Q: What does PBEsol on HSE06 geometries give for interstitial H (charge -1; 2.6 Å into the Si from the interface; nearest its centre are H at 0.0 Å, Si at 1.7 Å and Si at 2.4 Å) in a stack of SiO$_{2}$ on (110)-oriented Si (remark: atoms' shifts narrowly missed their lab check; one small model of the interface)?
A: The defect-induced Si 2p BE shift in the initial-state approximation (one atom, 2.8 Å from the defect center) is -0.34 eV, the defect-induced Si 2p BE shift in the initial-state approximation (one atom, 2.9 Å from the defect center) is -0.32 eV, the defect-induced Si 2p BE shift in the initial-state approximation (one atom, 3.0 Å from the defect center) is -0.33 eV, the defect-induced O 1s BE shift in the initial-state approximation (one atom, 3.4 Å from the defect center) is -0.93 eV, the defect-induced O 1s BE shift in the initial-state approximation (one atom, 3.9 Å from the defect center) is -0.41 eV and the defect-induced O 1s BE shift in the initial-state approximation (one atom, 4.0 Å from the defect center) is -0.40 eV.

Q: What does PBEsol on HSE06 geometries give for interstitial H (charge -1; 3.8 Å into the amorphous SiO2 from the interface; nearest its centre are H at 0.0 Å, Si at 1.5 Å and O at 2.5 Å) in a stack of amorphous SiO$_{2}$ with an amorphous Al$_{2}$O$_{3}$ overlayer (remark: atoms' shifts narrowly missed their lab check; one small model of the interface; atoms move off their sites)?
A: The defect-induced Si 2p BE shift in the initial-state approximation (one atom, 3.2 Å from the defect center) is -0.76 eV, the defect-induced O 1s BE shift in the initial-state approximation (one atom, 3.4 Å from the defect center) is -0.61 eV, the defect-induced Si 2p BE shift in the initial-state approximation (one atom, 3.4 Å from the defect center) is -0.22 eV, the defect-induced O 1s BE shift in the initial-state approximation (one atom, 3.6 Å from the defect center) is -0.15 eV, the defect-induced Si 2p BE shift in the initial-state approximation (one atom, 3.6 Å from the defect center) is -0.16 eV and the defect-induced O 1s BE shift in the initial-state approximation (one atom, 3.8 Å from the defect center) is -0.22 eV.

Q: What does PBEsol on HSE06 geometries give for a Si dangling bond (backed by two Ge and one O) with added Br (charge 0; 0.6 Å into the amorphous SiO2 from the Si0.75Ge0.25/SiO2 interface at the channel's lower face; nearest its centre are Br at 1.1 Å, Si at 1.1 Å and O at 2.2 Å) in a stack of HfO$_{2}$/SiO$_{2}$ dielectric stack on the (001) surface of Si$_{0.75}$Ge$_{0.25}$ constrained in plane to the Si lattice constant (remark: atoms' shifts narrowly missed their lab check; one small model of the interface; the alloy is an ordered stand-in)?
A: The defect-induced Si 2p BE shift in the initial-state approximation (one atom, 1.1 Å from the defect center) is 0.68 eV, the defect-induced O 1s BE shift in the initial-state approximation (one atom, 2.2 Å from the defect center) is 0.07 eV, the defect-induced Ge 2p BE shift in the initial-state approximation (one atom, 2.9 Å from the defect center) is 0.06 eV, the defect-induced Ge 2p BE shift in the initial-state approximation (one atom, 3.1 Å from the defect center) is 0.11 eV, the defect-induced O 1s BE shift in the initial-state approximation (one atom, 3.6 Å from the defect center) is -0.04 eV and the defect-induced O 1s BE shift in the initial-state approximation (one atom, 3.7 Å from the defect center) is -0.10 eV.

Q: What does PBEsol on HSE06 geometries give for Al on Si's site with added H (charge 0; 1.5 Å into the 4H-SiC from the interface at the Si face (0001) of 4H-SiC; nearest its centre are C at 0.9 Å, H at 2.0 Å and Al at 2.0 Å) in a stack of nitrogen-containing SiO$_{2}$ on the ±(0001) surfaces of 4H-SiC (remark: atoms' shifts narrowly missed their lab check; one small model of the interface)?
A: The defect-induced Si 2p BE shift in the initial-state approximation (one atom, 4.7 Å from the defect center) is -0.07 eV and the defect-induced C 1s BE shift in the initial-state approximation (one atom, 4.9 Å from the defect center) is 0.13 eV.

Task: estimate the PBEsol on HSE06 geometries result for a Si dangling bond (backed by three Si) (charge -1; 0.2 Å into the Si from the Si/SiO2 interface at the channel's upper face; nearest its centre are Si at 0.0 Å, Si at 2.4 Å and Si at 2.4 Å) in a stack of Al2O3/SiO2 on Si(001) (remark: atoms' shifts narrowly missed their lab check; one small model of the interface).
Answer: average initial-state Si 2p BE shift due to the defect for 2 atoms 4.3 Å from its center -0.32 eV